According to rev-vdW-DF2, a vacancy of B in free-standing monolayer h-BN has a preferred charge state when the Fermi level lies at the middle of the band gap of -1 e. According to r2SCAN+rVV10, I on S's site in free-standing monolayer 2H-WS2 (remark: a further charge may be stable) has a preferred charge state when the Fermi level lies at the middle of the band gap of 1 e. At the dielectric-dependent range-separated hybrid r2SCAN level, an adatom of Ni on free-standing monolayer 1T-PtSe2 shows a preferred charge state when the Fermi level lies at the middle of the band gap of 0.00 e, a highest stable charge state of 1 e and a lowest stable charge state of -1 e. At the rev-vdW-DF2 level, Si substituting for Sn in free-standing monolayer 1T-SnSe2 (remark: a further charge may be stable) shows a preferred charge state when the Fermi level lies at the middle of the band gap of 0.00 e. According to dielectric-dependent range-separated hybrid r2SCAN, an interstitial atom of Ga sitting inside the free-standing GaTe monolayer has a preferred charge state when the Fermi level lies at the middle of the band gap of 1 e, a highest stable charge state of 1 e and a lowest stable charge state of -1 e. According to r2SCAN+rVV10, an adatom of O on free-standing monolayer SnSe (puckered) (remark: a further charge may be stable) has a preferred charge state when the Fermi level lies at the middle of the band gap of 0.00 e. At the HSE06 level, Nb substituting for Hf in free-standing monolayer 1T-HfSe2 shows a preferred charge state when the Fermi level lies at the middle of the band gap of 0.00 e, a highest stable charge state of 1 e and a lowest stable charge state of -1 e. At the HSE06 level, an adatom of Bi on free-standing monolayer InSe shows a preferred charge state when the Fermi level lies at the middle of the band gap of 1 e, a highest stable charge state of 1 e and a lowest stable charge state of 0.00 e. At the rev-vdW-DF2 level, Sn adsorbed on free-standing single-layer 2H-MoTe2 shows a preferred charge state when the Fermi level lies at the middle of the band gap of 0.00 e. At the HSE06 level, an adatom of O on free-standing monolayer 1T-HfS2 shows a preferred charge state when the Fermi level lies at the middle of the band gap of 0.00 e, a highest stable charge state of 2 e and a lowest stable charge state of 0.00 e. According to r2SCAN+rVV10, O2 on Se's site in free-standing monolayer 2H-MoSe2 has a preferred charge state when the Fermi level lies at the middle of the band gap of 0.00 e. At the HSE06 level, an adatom of O on free-standing monolayer GaSe shows a preferred charge state when the Fermi level lies at the middle of the band gap of 0.00 e and a sole stable charge state of 0.00 e. According to r2SCAN+rVV10, a free-standing 2H-WSe2 monolayer with one W atom replaced by vanadium and one H atom adsorbed beside it has a preferred charge state when the Fermi level lies at the middle of the band gap of 0.00 e. At the rev-vdW-DF2 level, isolated O adatom on an unsupported 1T-ZrSe2 monolayer (remark: a lower state was found) shows a preferred charge state when the Fermi level lies at the middle of the band gap of -1 e. According to rev-vdW-DF2, B on Sn's site in free-standing monolayer 1T-SnS2 (remark: a further charge may be stable) has a preferred charge state when the Fermi level lies at the middle of the band gap of 1 e. According to rev-vdW-DF2, O_S in free-standing puckered monolayer GeS has a preferred charge state when the Fermi level lies at the middle of the band gap of 0.00 e.